Simulation summary

reaction RhCp(CO)2* → Rh(cyclo[CCHCHCHCH])(CO)2* + H* on Rh(111) precovered with 5.7 NH per nm², A = 1.57 nm² | harmonic transition-state theory on RPBE//rev-vdW-DF2 (remark: may be too fast, as any rise to the separated fragments isn't counted) | log₁₀ of the forward rate constant kf (s⁻¹) at 200 °C: -3.2 | log₁₀ of the forward rate constant kf (s⁻¹) at 300 °C: -0.4 | log₁₀ of the forward rate constant kf (s⁻¹) at 400 °C: 1.5 | log10 of the reactive sticking coefficient at 300 °C, neglecting site blocking by the layer: -15.0
Ru (P6_3/mmc), substitutional-interstitial Al-H pair (Al on the Ru site), 3.28 Å pair in a 96-site cell, 3 host atoms common to both first shells, H–Ru coordination number 6 | RPBE on rescaled r2SCAN geometries (remark: not checked against measurements) | binding energy (positive for attraction): 0.057 eV
4H-SiC, complex of a H interstitial and C on the Si site (H_i–C_Si), 4H polytype, charge +1, Cs symmetry, local vibrational mode: the 2nd highest of 6 | DFT (r2SCAN) (remark: may lie within the host's longitudinal optical band) | angle between the c axis and the displacement of the defect C atom: 83 °
amorphous In-Ga oxide (In:Ga = 1:1), Ga atom (bonded to 6 O; 3.94 Å from the defect) at an O vacancy holding one H (charge +1; as H on metal; the missing O was bonded to 3 In and 1 Ga; nearest metals Ga at 1.9 Å, In at 2.2 Å, In at 2.5 Å, In at 2.8 Å and In at 3.2 Å) | DFT (r2SCAN) (remark: not checked against measurements; a learned potential made the glass; without the cell's charged background, about 0.2 eV higher per unit of positive charge; with the core hole its sign may differ) | initial-state Ga 1s core-level binding energy shift relative to the Ga average in the defect-free film: 0.26 eV | initial-state gallium 1s core-electron binding energy minus that of the same atom without the defect: -0.02 eV